| Compound | System | Method | Remark | Result |
|---|---|---|---|---|
| a single Ti adatom at an A step (with a square microfacet) of Au(111) | - | r2SCAN+rVV10 | this method missed its lab check on metal adatoms; one such structure, met by chance | E_ads (free-atom reference) after it has entered or rearranged the surface -5.244 eV |
| amorphous form of In2O3 | O atom (of a hydroxyl; neighbours In at 2.10 Å (which has 5 O), In at 2.27 Å (6 O); H at 0.981 Å; 0.98 Å from the defect) at interstitial H (charge +1; as a hydroxyl; nearest metals In at 2.6 Å, In at 2.6 Å, In at 2.6 Å, In at 2.7 Å and In at 2.8 Å), 1 eV broadening applied, energy calibrant: measured ZnO peak | r2SCAN with a full core hole | such values missed their lab check; a learned potential made the glass | O K-edge absorption onset at a cross section of 0.25 Mb 532.76 eV; centroid energy of the O K-edge absorption spectrum between 528 and 548 eV 539.53 eV; 1st peak energy in O K-XANES (of 4 peaks) 534.6 eV; absorption peak position E_peak at the O K edge (peak 2 of 4) 538.8 eV; O K-edge absorption peak energy (3rd of 4 peaks) 542.4 eV; photon energy of the 4th of 4 absorption maxima at the oxygen K edge 546.7 eV |
| hydroxylated monoclinic ZrO2(-111) surface bearing 4.5 bridging OH per nm² | reaction O-H* + Zr(MeCp)2Me(OMe) → O-Zr(MeCp)2Me* + MeOH (first ligand exchange), slab area 1.33 nm² per cell | r2SCAN+rVV10 | - | TS partial charge on the reacting Zr atom (Hirshfeld partitioning) 0.91 e; post-reaction HOMO level of the slab relative to E_vac (any gaseous by-product removed) -5.40 eV; vacuum-aligned lowest empty level of the slab after reaction and purge of any gaseous product -1.88 eV; difference in surface-normal dipole per cell, reacted surface without any gaseous product minus the step's starting surface (positive towards the vacuum) 0.18 e Å |
| one Re atom on free-standing monolayer 1T-PtSe2 with one Pt vacancy | - | HSE06+rVV10 on r2SCAN+rVV10 geometries | the same calculation in r2SCAN+rVV10 missed its lab check; the top is a crossing of two electronic states | ETS (through-sheet penetration, free atom = 0) -2.45 eV |